First-principles data

hybrid DFT (HSE06) gives a (100) film of BaGaAlTe4 (about 8 Å thick (on the ordered crystal's own axes)) a conduction band minimum below the vacuum level of 3.54 eV. r2SCAN+D4 predicts that the (110) surface of Ca2AuN (space group Cmcm) (10.3 Å film) has a conduction band minimum below the vacuum level of 2.40 eV. optPBE-vdW predicts that the (100) surface of Sr2HfS4 (space group Pbam) (18.2 Å film) has a conduction band minimum below the vacuum level of 3.95 eV. HSE06+D3 predicts that a 2D sheet of Y₂O₂BrI (space group P4mm, tetragonal) (1L) (remark: doubtful) has a conduction band minimum below the vacuum level of 2.28 eV. DFT-PBEsol gives a (010)-oriented SnGe₄C surface (space group Cm, monoclinic) (thickness t = 7.6 Å) a conduction band minimum below the vacuum level of 4.33 eV. vdW-DF3-opt1 gives the (010) surface of K2SrZn2S4 (space group C2/m) (8.0 Å film) a conduction band minimum below the vacuum level of 3.08 eV. HISS predicts that a 2D sheet of ordered MoS₁.₂Se₀.₈ (space group Cm, monoclinic) (1L) has a conduction band minimum below the vacuum level of 4.19 eV. hybrid DFT (HSE06) gives a (010)-oriented Ge₅S₂SeTe₂ surface (space group Cm, monoclinic) (thickness t = 4.0 Å) a conduction band minimum below the vacuum level of 3.94 eV. hybrid DFT (HSE06) predicts that a (010)-oriented CaSr₂P₄ surface (space group Fdd2, orthorhombic) (thickness t = 12.8 Å) has a conduction band minimum below the vacuum level of 2.01 eV. hybrid DFT (HSE06) predicts that the (11-20) surface of In2Al2BAs5 (space group R3m) (6.0 Å film) has a conduction band minimum below the vacuum level of 4.34 eV. r2SCAN+D3(BJ)-ATM gives a 2D sheet of ZrSHBr (space group R3m, rhombohedral) (4-layer stack) (remark: doubtful) a conduction band minimum below the vacuum level of 6.97 eV. DFT (r2SCAN) predicts that a (11-20)-oriented Cd₃MgS₂Se₂ surface (space group R3m, rhombohedral) (thickness t = 8.4 Å) has a conduction band minimum below the vacuum level of 3.97 eV.